First-principles data

[r²SCAN] silver gold aluminum oxide (AgAuAl₂O₄) (No. 187): ΔE_f = -2.18 eV/atom
[r²SCAN+D3(BJ)] cadmium tin zinc oxide (CdSn₃Zn₂O₆) (No. 6), S incorporated on the O sublattice (site 3 of 6), 1 in every 12 substituted (remark: doubtful: a label or description may not fit the structure that was computed): a-axis length = 6.330 angstrom, b = 3.431 angstrom, cell parameter along the c axis = 9.790 angstrom, average bond length at the dopant site (4 nearest neighbors) = 2.432 angstrom
[GGA-PBEsol] Pt-Co-Al compound PtCo₅Al₆ (No. 65): calculated band gap = 0.00 eV
[r²SCAN] ordered GaTe₀.₅Se₀.₅ (No. 186), two-dimensional crystal, 1 monolayer (remark: doubtful): VBM depth below vacuum = 5.74 eV
[GGA-PBEsol] tantalum chromium nitride (TaCrN) (No. 157), (101̄0) surface plane, 17.5 Å slab (remark: doubtful: a missing or small moment may come from starting with too little spin, or none): work function = 4.15 eV
[HSE12s] hafnium zirconium tantalum sulfide (HfZrTaS₆) (No. 149), two-dimensional crystal, layer count 2: work function = 5.29 eV
[r²SCAN] Ta-Au-Al compound Ta₂AuAl (No. 139), (100) surface plane, 7.8 Å slab: work function = 4.15 eV
[r²SCAN] TaW3GeSi7 (P4mm), Nb substituting for W (next to 10 Si), 8.33% Nb: electronic DOS in a window of about ±0.4 eV centered on the Fermi energy = 0.219 states/eV per atom
[MACE-MPA-0+D3(BJ) (machine-learned potential)] lanthanum iron aluminum oxide (La₂FeAlO₆) (No. 87), (100) surface plane, 8.1 Å slab (remark: not the ground state): E_surf = 1.30 J m-2
[LAK] scandium bismuth oxide (ScBiO₃) (No. 148), neutral Bi vacancy, simulation box of 30 atoms: max. atomic spin moment m_s = 0.109 Bohr magnetons
[GGA-PBEsol] Ta-Co-Cu compound TaCo₂Cu (No. 225), Nb incorporated on the Ta sublattice, 1 in every 8 substituted: substitution energy = 0.20 eV
[GGA-PBEsol] PbSn₃SSeTe₂ (No. 107) (remark: doubtful: the cell and its end members may not have kept one structure): ΔE_mix vs. P4mm Pb₄SSeTe₂ and P4mm Sn₄SSeTe₂ = 2.732 meV atom⁻¹